Calculated properties

Lu₂Si₄TaNbO₁₆ (space group P4̄m2) by r2SCAN+rVV10 (remark: doubtful: it includes the strain energy of another functional's geometry) → energy of mixing from LuSi2NbO8 and LuSi2TaO8 in the I-4m2 structure -0.001 meV/atom